We ran DFT (r2SCAN) on GaAlSb2 (space group P2/m) and found that its mean distance from the Sb site to its 4 nearest neighbours is 2.719 Å.